orthorhombic Sc₃Ir₃Co₃Al₂In [Imm2] by PET-OMat-S (machine-learned potential) → formation enthalpy -0.65 eV/atom
tetragonal intermetallic Y₁₀CuAu [I4/mmm] by HSE06 → formation enthalpy -0.15 eV/atom
GaAl3P2Bi2 [R3m] by LDA → formation enthalpy -0.08 eV/atom
tetragonal intermetallic La₂InCd [P4/mmm] by HSE06 → formation enthalpy -0.51 eV/atom
monoclinic Cd₃Sc₃As₃SeS₂ [Cm] by mBEEF → formation enthalpy -0.94 eV/atom
ZrTiC2 [P-3m1] by HSE06 → formation enthalpy -0.83 eV/atom
trigonal intermetallic Ba₃Mg₂Cu₂Bi₄ [P-3m1] by HSE06 → formation enthalpy -0.75 eV/atom
monoclinic barium strontium calcium selenide BaSr₂CaSe₄ [P2/m] by HSE06 → formation enthalpy -2.22 eV/atom
orthorhombic Hf₃TaCN₃ [Immm] by PET-MAD-S 1.6 (machine-learned potential) → formation enthalpy -1.57 eV/atom
tetragonal Mg₅OTe₄ [I-4m2] by r2SCAN+D3(BJ) → formation enthalpy -1.26 eV/atom
tetragonal magnesium mercury sulfide MgHgS₂ [I-42d] by r2SCAN → formation enthalpy -0.94 eV/atom
trigonal ZrSi₂O₆ [P-31m] by r2SCAN → formation enthalpy -3.21 eV/atom
tetragonal intermetallic LaMg₆Al₂ [P4/mmm] by revTPSS → formation enthalpy -0.13 eV/atom
tetragonal GaB₄P₄Sb [I-4] by LDA → formation enthalpy -0.20 eV/atom
TiMoNiAl [F-43m] by PBEsol → formation enthalpy -0.22 eV/atom
CaO2 [Pa-3] by TPSS (remark: doubtful: it includes the strain energy of another functional's geometry) → formation enthalpy -1.97 eV/atom [experimental value: CaO2 (CaC2 type, I4/mmm): formation enthalpy -157.5 kcal/mol (298 K)]
monoclinic Rb₂YScSe₃S [Pm] by r2SCAN → formation enthalpy -1.98 eV/atom
orthorhombic molybdenum sulfide MoS₃ [Imma] by revTPSS (remark: doubtful: it includes the strain energy of another functional's geometry) → formation enthalpy -0.23 eV/atom [experimental value: MoS3 (phase not stated): formation enthalpy -61.2 kcal/mol (298 K)]
cubic intermetallic ScNbCr₄ [F-43m] by RPA@r2SCAN → formation enthalpy -0.03 eV/atom
hexagonal magnesium zirconium carbide MgZr₂C [P6₃/mmc] by AM05+SOC (remark: doubtful: it includes the strain energy of another functional's geometry) → formation enthalpy -0.49 eV/atom
tetragonal intermetallic HfPtPd₂ [I4/mmm] by r2SCAN → formation enthalpy -0.91 eV/atom
rhombohedral In₄SiGe₃O₁₄ [R-3m] by SCAN+rVV10 (remark: doubtful: it includes the strain energy of another functional's geometry) → formation enthalpy -2.08 eV/atom
RbKCa2As2 [P4mm] by PET-OMat-S (machine-learned potential) → formation enthalpy -0.84 eV/atom
trigonal intermetallic TaNbMo₄ [P-3m1] by HSE06 → formation enthalpy -0.11 eV/atom
rhombohedral CdZn₃SeTe₃ [R3m] by PET-OMAD-S (machine-learned potential) → formation enthalpy -0.44 eV/atom
cubic Ca₆SiGeO₂ [Fm-3m] by HSE06 → formation enthalpy -1.55 eV/atom
Ti4RuAg [P4/mmm] by PET-OMat-S (machine-learned potential) → formation enthalpy -0.28 eV/atom
monoclinic Rb₆Cl₂IBr₃ [C2] by MACE-MPA-0 (machine-learned potential) → formation enthalpy -1.89 eV/atom
hexagonal hafnium titanium nitride HfTi₅N₆ [P-6m2] by PET-MAD-S 1.6 (machine-learned potential) → formation enthalpy -1.89 eV/atom
monoclinic Sb₂O₂S [P2₁/m] by r2SCAN+D3(BJ) → formation enthalpy -0.96 eV/atom
trigonal thallium indium sulfide Tl₃In₅S₄ [P3m1] by r2SCAN → formation enthalpy -0.42 eV/atom
monoclinic tin sulfide SnS₂ [P2₁] by rVV10 → formation enthalpy -0.35 eV/atom [experimental value: SnS2 (P-3m1): formation enthalpy -167 kJ/mol, or -0.577 eV/atom (298 K)]